First-principles data

At the rev-vdW-DF2 level, one Mn atom in Cu(110) (substitutional site, top surface layer) shows a height h of Mn above the top atoms of the bare surface of 0.15 Å, a displacement Δr of Mn from its nominal lattice site of 0.15 Å, a minimum Mn–Cu interatomic distance of 2.57 Å, a q_Bader(Mn) of 0.53 e, a change in the slab's magnetic moment of 4.5 μB and a Δr_max (host atoms) of 0.03 Å.